At the transition-state theory with Eckart tunneling on r2SCAN-D4//ωB97X-D3(BJ) level, the gas-phase reaction Al(CH3)3 + SiH(OSiH3)3 → AlH(CH3)2 + Si(CH3)(OSiH3)3 (second reactant: a molecular model of a hydride; surface modeled: silica) (remark: not checked against measurements) shows a log10(k∞/cm³ molecule⁻¹ s⁻¹) at 100 °C of -25.8, a log10(k∞/cm³ molecule⁻¹ s⁻¹) at 200 °C of -23.7, a log10(k∞/cm³ molecule⁻¹ s⁻¹) at 300 °C of -22.3 and a log10(k∞/cm³ molecule⁻¹ s⁻¹) at 400 °C of -21.3. At the transition-state theory with Eckart tunneling on PW6B95-D3(BJ)//ωB97X-D3(BJ) level, the gas-phase reaction HfCl4 + SiH3NHSiH3 → Hf(N(SiH3)2)Cl3 + HCl (second reactant: a molecular model of an imide bridge; surface modeled: silicon nitride) (remark: not checked against measurements; another of the model's groups binds in the highest saddle, which may lie too low) shows a log10(k∞/cm³ molecule⁻¹ s⁻¹) at 100 °C of -23.7, a log10(k∞/cm³ molecule⁻¹ s⁻¹) at 200 °C of -21.9, a log10(k∞/cm³ molecule⁻¹ s⁻¹) at 300 °C of -20.6 and a log10(k∞/cm³ molecule⁻¹ s⁻¹) at 400 °C of -19.7. At the transition-state theory with Eckart tunneling on ωB97M-V//ωB97X-D3(BJ) level, the gas-phase reaction Ru(dmpd)2 + Si(NH2)4 → Ru(NHSi(NH2)3)(dmpd) + Hdmpd (second reactant: a molecular model of an amino group; surface modeled: silicon nitride; Hdmpd: 2,4-dimethyl-1,3-pentadiene, dmpd: 2,4-dimethylpentadienyl) (remark: not checked against measurements) shows a log10(k∞/cm³ molecule⁻¹ s⁻¹) at 100 °C of -28.4, a log10(k∞/cm³ molecule⁻¹ s⁻¹) at 200 °C of -25.8, a log10(k∞/cm³ molecule⁻¹ s⁻¹) at 300 °C of -24.0 and a log10(k∞/cm³ molecule⁻¹ s⁻¹) at 400 °C of -22.8. At the transition-state theory with Eckart tunneling on PW6B95-D3(BJ)//ωB97X-D3(BJ) level, the gas-phase proton-transfer reaction NbF5 + HI → NbF4I + HF (remark: the same calculation in ωB97M-V missed its lab check on rates) shows a log10(k∞/cm³ molecule⁻¹ s⁻¹) at 100 °C of -19.4, a log10(k∞/cm³ molecule⁻¹ s⁻¹) at 200 °C of -18.1, a log10(k∞/cm³ molecule⁻¹ s⁻¹) at 300 °C of -17.1 and a log10(k∞/cm³ molecule⁻¹ s⁻¹) at 400 °C of -16.5. According to transition-state theory with Eckart tunneling on r2SCAN-D4//ωB97X-D3(BJ) (ωB97X-V for some structures), the vapor-phase conversion of RuOF4 and Al(CH3)3 into RuO(CH3)F3 and Al(CH3)2F by exchange of ligands (remark: not checked against measurements; overstated, as the saddle lies below the reactants) has a log10(k∞/cm³ molecule⁻¹ s⁻¹) at 100 °C of -9.5, a log10(k∞/cm³ molecule⁻¹ s⁻¹) at 200 °C of -9.8, a log10(k∞/cm³ molecule⁻¹ s⁻¹) at 300 °C of -10.4 and a log10(k∞/cm³ molecule⁻¹ s⁻¹) at 400 °C of -10.9. According to transition-state theory with Eckart tunneling on PBE0-D3(BJ)//ωB97X-D3(BJ), the gas-phase ligand exchange Ru(EtCp)2 + Al(CH3)3 → Ru(EtCp)(CH3) + Al(EtCp)(CH3)2 (remark: not checked against measurements; in ωB97M-V at 300 °C it's limited by the products' separation, so only an upper bound) has a log10(k∞/cm³ molecule⁻¹ s⁻¹) at 100 °C of -49.2, a log10(k∞/cm³ molecule⁻¹ s⁻¹) at 200 °C of -40.3, a log10(k∞/cm³ molecule⁻¹ s⁻¹) at 300 °C of -34.6 and a log10(k∞/cm³ molecule⁻¹ s⁻¹) at 400 °C of -31.1. At the transition-state theory with Eckart tunneling on PW6B95-D3(BJ)//ωB97X-D3(BJ) level, SiH3CH3 + SiH2 → CH3SiH2SiH3 (insertion, gas phase) (remark: the same calculation in ωB97M-V missed its lab check on rates; in ωB97M-V at 300 °C it's limited by collisions, so only an upper bound; overstated, as the saddle lies below the reactants; may be far slower at low pressure) shows a log10(k∞/cm³ molecule⁻¹ s⁻¹) at 100 °C of -9.3, a log10(k∞/cm³ molecule⁻¹ s⁻¹) at 200 °C of -9.2, a log10(k∞/cm³ molecule⁻¹ s⁻¹) at 300 °C of -9.2 and a log10(k∞/cm³ molecule⁻¹ s⁻¹) at 400 °C of -9.2. According to transition-state theory with Eckart tunneling on PBE0-D3(BJ)//ωB97X-D3(BJ), the oxygen-transfer redox reaction CuCl(g) + N2O(g) → CuOCl(g) + N2(g) (remark: the same calculation in ωB97M-V missed its lab check on rates; spin-contaminated; needs a change of spin, so may be far slower) has a log10 k (k in cm³ molecule⁻¹ s⁻¹, 100 °C, singlet path, high-pressure limit) of -25.9, a log10 k (k in cm³ molecule⁻¹ s⁻¹, 200 °C, singlet path, high-pressure limit) of -23.0, a log10 k (k in cm³ molecule⁻¹ s⁻¹, 300 °C, singlet path, high-pressure limit) of -21.0 and a log10 k (k in cm³ molecule⁻¹ s⁻¹, 400 °C, singlet path, high-pressure limit) of -19.6. According to transition-state theory with Eckart tunneling on r2SCAN-D4//ωB97X-D3(BJ), the vapor-phase conversion of MoO2I2 and Si2H6 into MoH(O)2I and SiH3SiH2I by exchange of ligands (remark: not checked against measurements) has a log10(k∞/cm³ molecule⁻¹ s⁻¹) at 100 °C of -30.7, a log10(k∞/cm³ molecule⁻¹ s⁻¹) at 200 °C of -27.3, a log10(k∞/cm³ molecule⁻¹ s⁻¹) at 300 °C of -25.1 and a log10(k∞/cm³ molecule⁻¹ s⁻¹) at 400 °C of -23.5. According to transition-state theory with Eckart tunneling on ωB97M-V//ωB97X-D3(BJ), the gas-phase reaction SiCl3(CH2CH2CH3) + B(OH)(OSiH3)2 → SiCl2(CH2CH2CH3)(OB(OSiH3)2) + HCl (second reactant: a molecular model of boron's hydroxyl; surface modeled: silica) (remark: not checked against measurements; part of the path wasn't followed, so the barrier may be higher) has a log10(k∞/cm³ molecule⁻¹ s⁻¹) at 100 °C of -29.4, a log10(k∞/cm³ molecule⁻¹ s⁻¹) at 200 °C of -26.7, a log10(k∞/cm³ molecule⁻¹ s⁻¹) at 300 °C of -24.9 and a log10(k∞/cm³ molecule⁻¹ s⁻¹) at 400 °C of -23.6. At the transition-state theory with Eckart tunneling on CCSD(T)//ωB97X-D3(BJ) level, the gas-phase reaction HfCl4 + cyclo[NHSiH2NHSiH2] → Hf(NHSiH2NHSiH2Cl)Cl3 (second reactant: a molecular model of a silazane ring of two Si; surface modeled: silicon nitride) (remark: not checked against measurements; a structure keeps a stray imaginary mode; overstated, as the saddle lies below the reactants; its basis overbinds saddles with such heavy atoms, so the barrier is probably too low) shows a log10(k∞/cm³ molecule⁻¹ s⁻¹) at 100 °C of -12.4, a log10(k∞/cm³ molecule⁻¹ s⁻¹) at 200 °C of -13.0, a log10(k∞/cm³ molecule⁻¹ s⁻¹) at 300 °C of -13.3 and a log10(k∞/cm³ molecule⁻¹ s⁻¹) at 400 °C of -13.5. According to transition-state theory with Eckart tunneling on PW6B95-D3(BJ)//ωB97X-D3(BJ), the vapor-phase conversion of AlH(CH3)2 and SiH2I2 into AlH(CH3)I and SiH2ICH3 by exchange of ligands (remark: not checked against measurements) has a log10(k∞/cm³ molecule⁻¹ s⁻¹) at 100 °C of -24.6, a log10(k∞/cm³ molecule⁻¹ s⁻¹) at 200 °C of -22.7, a log10(k∞/cm³ molecule⁻¹ s⁻¹) at 300 °C of -21.3 and a log10(k∞/cm³ molecule⁻¹ s⁻¹) at 400 °C of -20.4. At the transition-state theory with Eckart tunneling on PBE0-D3(BJ)//ωB97X-D3(BJ) level, the gas-phase proton-transfer reaction TaBr5 + CH3OH → Ta(CH3O)Br4 + HBr (remark: the same calculation in ωB97M-V missed its lab check on rates; overstated, as the saddle lies below the reactants) shows a log10(k∞/cm³ molecule⁻¹ s⁻¹) at 100 °C of -13.3, a log10(k∞/cm³ molecule⁻¹ s⁻¹) at 200 °C of -13.4, a log10(k∞/cm³ molecule⁻¹ s⁻¹) at 300 °C of -13.5 and a log10(k∞/cm³ molecule⁻¹ s⁻¹) at 400 °C of -13.5. At the transition-state theory with Eckart tunneling on PBE0-D3(BJ)//ωB97X-D3(BJ) level, the gas-phase oxidative addition Cu(hfac) + Si2H6 → Cu(SiH3)2(hfac) (hfac: hexafluoroacetylacetonate) (remark: the same calculation in ωB97M-V missed its lab check on rates; in ωB97M-V at 300 °C it's limited by collisions, so only an upper bound; overstated, as the saddle lies below the reactants; may be far slower at low pressure) shows a log10(k∞/cm³ molecule⁻¹ s⁻¹) at 100 °C of -9.5, a log10(k∞/cm³ molecule⁻¹ s⁻¹) at 200 °C of -9.5, a log10(k∞/cm³ molecule⁻¹ s⁻¹) at 300 °C of -9.4 and a log10(k∞/cm³ molecule⁻¹ s⁻¹) at 400 °C of -9.4. At the transition-state theory with Eckart tunneling on ωB97M-V//ωB97X-D3(BJ) level, the gas-phase formation of Rh(SiHCl2)(PF3)2 and HCl from RhCl(PF3)2 and SiH2Cl2 by silylation (remark: not checked against measurements; overstated, as the saddle lies below the reactants) shows a log10(k∞/cm³ molecule⁻¹ s⁻¹) at 100 °C of -14.8, a log10(k∞/cm³ molecule⁻¹ s⁻¹) at 200 °C of -14.8, a log10(k∞/cm³ molecule⁻¹ s⁻¹) at 300 °C of -14.8 and a log10(k∞/cm³ molecule⁻¹ s⁻¹) at 400 °C of -14.8. According to transition-state theory with Eckart tunneling on CCSD(T)//ωB97X-D3(BJ), the homogeneous gas reaction in which Rh(CH2CHCH2)(CO)2 oxidatively adds NH3 to afford RhH(CH2CHCH2)(NH2)(CO)2 (remark: the same calculation in ωB97M-V missed its lab check on rates; may be far slower at low pressure; its basis overbinds saddles with such heavy atoms, so the barrier is probably too low) has a log10(k∞/cm³ molecule⁻¹ s⁻¹) at 100 °C of -36.5, a log10(k∞/cm³ molecule⁻¹ s⁻¹) at 200 °C of -31.6, a log10(k∞/cm³ molecule⁻¹ s⁻¹) at 300 °C of -28.4 and a log10(k∞/cm³ molecule⁻¹ s⁻¹) at 400 °C of -26.1. According to transition-state theory with Eckart tunneling on CCSD(T)//ωB97X-D3(BJ), the gas-phase formation of Sc(SiH3)Cl2 and HCl from ScCl3 and SiH4 by silylation (remark: not checked against measurements; in ωB97M-V at 300 °C it's limited by the products' separation, so only an upper bound; its basis overbinds saddles with such heavy atoms, so the barrier is probably too low) has a log10(k∞/cm³ molecule⁻¹ s⁻¹) at 100 °C of -39.2, a log10(k∞/cm³ molecule⁻¹ s⁻¹) at 200 °C of -32.6, a log10(k∞/cm³ molecule⁻¹ s⁻¹) at 300 °C of -28.3 and a log10(k∞/cm³ molecule⁻¹ s⁻¹) at 400 °C of -25.3. According to transition-state theory with Eckart tunneling on PW6B95-D3(BJ)//ωB97X-D3(BJ), SiHCl3 + SiF2 → SiHCl2SiClF2 (insertion, gas phase) (remark: the same calculation in ωB97M-V missed its lab check on rates; may be far slower at low pressure) has a log10(k∞/cm³ molecule⁻¹ s⁻¹) at 100 °C of -22.7, a log10(k∞/cm³ molecule⁻¹ s⁻¹) at 200 °C of -21.0, a log10(k∞/cm³ molecule⁻¹ s⁻¹) at 300 °C of -19.8 and a log10(k∞/cm³ molecule⁻¹ s⁻¹) at 400 °C of -19.0. According to transition-state theory with Eckart tunneling on PW6B95-D3(BJ)//ωB97X-D3(BJ), the gas-phase proton-transfer reaction GaF3 + HCOOH → Ga(HCOO)F2 + HF (remark: the same calculation in ωB97M-V missed its lab check on rates; in ωB97M-V at 300 °C it's limited by collisions, so only an upper bound; overstated, as the saddle lies below the reactants) has a log10(k∞/cm³ molecule⁻¹ s⁻¹) at 100 °C of -9.4, a log10(k∞/cm³ molecule⁻¹ s⁻¹) at 200 °C of -9.4, a log10(k∞/cm³ molecule⁻¹ s⁻¹) at 300 °C of -9.5 and a log10(k∞/cm³ molecule⁻¹ s⁻¹) at 400 °C of -9.8. According to transition-state theory with Eckart tunneling on PBE0-D3(BJ)//ωB97X-D3(BJ), the gas-phase reaction HN(CH3)2 + Si(NH2)(OSiH3)3 → NH3 + Si(OSiH3)3(N(CH3)2) (second reactant: a molecular model of an amino group on oxide; surface modeled: silicon oxynitride) (remark: not checked against measurements; part of the path wasn't followed, so the barrier may be higher) has a log10(k∞/cm³ molecule⁻¹ s⁻¹) at 100 °C of -28.0, a log10(k∞/cm³ molecule⁻¹ s⁻¹) at 200 °C of -25.7, a log10(k∞/cm³ molecule⁻¹ s⁻¹) at 300 °C of -24.1 and a log10(k∞/cm³ molecule⁻¹ s⁻¹) at 400 °C of -23.0. At the transition-state theory with Eckart tunneling on r2SCAN-D4//ωB97X-D3(BJ) level, the addition OsO4(g) + H2(g) → OsO2(OH)2(g) (remark: not checked against measurements; may be far slower at low pressure) shows a log10(k∞/cm³ molecule⁻¹ s⁻¹) at 100 °C of -24.7, a log10(k∞/cm³ molecule⁻¹ s⁻¹) at 200 °C of -22.0, a log10(k∞/cm³ molecule⁻¹ s⁻¹) at 300 °C of -20.2 and a log10(k∞/cm³ molecule⁻¹ s⁻¹) at 400 °C of -19.0. At the transition-state theory with Eckart tunneling on PW6B95-D3(BJ)//ωB97X-D3(BJ) level, the gas-phase reaction Si(CH3)3(N(CH3)2) + Si(NH2)4 → Si(CH3)3(NH2) + Si(NH2)3(N(CH3)2) (second reactant: a molecular model of an amino group; surface modeled: silicon nitride) (remark: not checked against measurements) shows a log10(k∞/cm³ molecule⁻¹ s⁻¹) at 100 °C of -32.6, a log10(k∞/cm³ molecule⁻¹ s⁻¹) at 200 °C of -29.4, a log10(k∞/cm³ molecule⁻¹ s⁻¹) at 300 °C of -27.3 and a log10(k∞/cm³ molecule⁻¹ s⁻¹) at 400 °C of -25.7. At the transition-state theory with Eckart tunneling on CCSD(T)//ωB97X-D3(BJ) level, the gas-phase proton-transfer reaction SiCl(CH3)3 + HCOOH → Si(CH3)3(OCHO) + HCl (remark: the same calculation in ωB97M-V missed its lab check on rates) shows a log10(k∞/cm³ molecule⁻¹ s⁻¹) at 100 °C of -29.6, a log10(k∞/cm³ molecule⁻¹ s⁻¹) at 200 °C of -26.6, a log10(k∞/cm³ molecule⁻¹ s⁻¹) at 300 °C of -24.5 and a log10(k∞/cm³ molecule⁻¹ s⁻¹) at 400 °C of -23.1. According to transition-state theory with Eckart tunneling on r2SCAN-D4//ωB97X-D3(BJ), the formation of SiH2(CH2CH3)(N(CH3)2) and ZnH(C2H5) from SiH3N(CH3)2 and Zn(C2H5)2 by gas-phase ligand exchange (remark: not checked against measurements) has a log10(k∞/cm³ molecule⁻¹ s⁻¹) at 100 °C of -27.6, a log10(k∞/cm³ molecule⁻¹ s⁻¹) at 200 °C of -25.2, a log10(k∞/cm³ molecule⁻¹ s⁻¹) at 300 °C of -23.7 and a log10(k∞/cm³ molecule⁻¹ s⁻¹) at 400 °C of -22.6. At the transition-state theory with Eckart tunneling on r2SCAN-D4//ωB97X-D3(BJ) level, the gas-phase oxidative addition Ru(CO)3 + NH3 → RuH(NH2)(CO)3 (remark: the same calculation in ωB97M-V missed its lab check on rates; overstated, as the saddle lies below the reactants; may be far slower at low pressure) shows a log10(k∞/cm³ molecule⁻¹ s⁻¹) at 100 °C of -9.3, a log10(k∞/cm³ molecule⁻¹ s⁻¹) at 200 °C of -9.7, a log10(k∞/cm³ molecule⁻¹ s⁻¹) at 300 °C of -10.3 and a log10(k∞/cm³ molecule⁻¹ s⁻¹) at 400 °C of -10.8. According to transition-state theory with Eckart tunneling on r2SCAN-D4//ωB97X-D3(BJ), the gas-phase ligand exchange RuCp2 + AlH3 → RuHCp + AlH2Cp (remark: not checked against measurements; in ωB97M-V at 300 °C it's limited by the products' separation, so only an upper bound; one step's saddle wasn't found in DFT) has a log10(k∞/cm³ molecule⁻¹ s⁻¹) at 100 °C of -43.5, a log10(k∞/cm³ molecule⁻¹ s⁻¹) at 200 °C of -35.5, a log10(k∞/cm³ molecule⁻¹ s⁻¹) at 300 °C of -30.2 and a log10(k∞/cm³ molecule⁻¹ s⁻¹) at 400 °C of -26.5. According to transition-state theory with Eckart tunneling on r2SCAN-D4//ωB97X-D3(BJ), the gas-phase reaction Hf(CH3O)3Cp + cyclo[NHSiH2NHSiH2] → Hf(cyclo[NSiH2NHSiH2])(CH3O)3 + CpH (second reactant: a molecular model of a silazane ring of two Si; surface modeled: silicon nitride) (remark: not checked against measurements; a structure keeps a stray imaginary mode) has a log10(k∞/cm³ molecule⁻¹ s⁻¹) at 100 °C of -26.5, a log10(k∞/cm³ molecule⁻¹ s⁻¹) at 200 °C of -24.3, a log10(k∞/cm³ molecule⁻¹ s⁻¹) at 300 °C of -22.7 and a log10(k∞/cm³ molecule⁻¹ s⁻¹) at 400 °C of -21.6. At the transition-state theory with Eckart tunneling on r2SCAN-D4//ωB97X-D3(BJ) level, the gas-phase reaction Al(CH3CH(CH3)O)(CH3)2 + Si(NH2)4 → Al(CH3)2(NH2) + Si(NH2)3(OCH(CH3)2) (second reactant: a molecular model of an amino group; surface modeled: silicon nitride) (remark: not checked against measurements; the pair has a much lower bound form, so the molecule may stay on the site instead; overstated, as the saddle lies below the reactants) shows a log10(k∞/cm³ molecule⁻¹ s⁻¹) at 100 °C of -9.9, a log10(k∞/cm³ molecule⁻¹ s⁻¹) at 200 °C of -11.2, a log10(k∞/cm³ molecule⁻¹ s⁻¹) at 300 °C of -12.2 and a log10(k∞/cm³ molecule⁻¹ s⁻¹) at 400 °C of -12.8. At the transition-state theory with Eckart tunneling on PW6B95-D3(BJ)//ωB97X-D3(BJ) level, the gas-phase abstraction TiF4 + SiCl3 → TiF3 + SiCl3F (remark: not checked against measurements) shows a log10(k∞/cm³ molecule⁻¹ s⁻¹) at 100 °C of -18.5, a log10(k∞/cm³ molecule⁻¹ s⁻¹) at 200 °C of -17.6, a log10(k∞/cm³ molecule⁻¹ s⁻¹) at 300 °C of -17.0 and a log10(k∞/cm³ molecule⁻¹ s⁻¹) at 400 °C of -16.5. According to transition-state theory with Eckart tunneling on ωB97M-V//ωB97X-D3(BJ), the gas-phase reaction SiCl3(CH2CH2CH3) + SiH3OH → SiCl2(OSiH3)(CH2CH2CH3) + HCl (second reactant: a molecular model of a lone silanol, in its smallest model; surface modeled: silica) (remark: not checked against measurements; part of the path wasn't followed, so the barrier may be higher) has a log10(k∞/cm³ molecule⁻¹ s⁻¹) at 100 °C of -24.3, a log10(k∞/cm³ molecule⁻¹ s⁻¹) at 200 °C of -22.4, a log10(k∞/cm³ molecule⁻¹ s⁻¹) at 300 °C of -21.2 and a log10(k∞/cm³ molecule⁻¹ s⁻¹) at 400 °C of -20.3. At the transition-state theory with Eckart tunneling on PW6B95-D3(BJ)//ωB97X-D3(BJ) level, the gas-phase reaction HfCpCl3 + Si(NH2)4 → Hf(NH2)Cl3 + Si(NH2)3(cyclo[CHCHCHCHCH]) (second reactant: a molecular model of an amino group; surface modeled: silicon nitride) (remark: not checked against measurements; another of the model's groups binds in the highest saddle, which may lie too low) shows a log10(k∞/cm³ molecule⁻¹ s⁻¹) at 100 °C of -29.1, a log10(k∞/cm³ molecule⁻¹ s⁻¹) at 200 °C of -26.5, a log10(k∞/cm³ molecule⁻¹ s⁻¹) at 300 °C of -24.9 and a log10(k∞/cm³ molecule⁻¹ s⁻¹) at 400 °C of -23.7. At the transition-state theory with Eckart tunneling on ωB97M-V//ωB97X-D3(BJ) level, the homogeneous gas reaction in which RhCl(CO) oxidatively adds H2O to afford RhH(OH)Cl(CO) (remark: this method missed its lab check on rates; needs a change of spin, so may be far slower; may be far slower at low pressure) shows a log10 k (k in cm³ molecule⁻¹ s⁻¹, 100 °C, singlet path, high-pressure limit) of -21.7, a log10 k (k in cm³ molecule⁻¹ s⁻¹, 200 °C, singlet path, high-pressure limit) of -19.8, a log10 k (k in cm³ molecule⁻¹ s⁻¹, 300 °C, singlet path, high-pressure limit) of -18.5 and a log10 k (k in cm³ molecule⁻¹ s⁻¹, 400 °C, singlet path, high-pressure limit) of -17.6.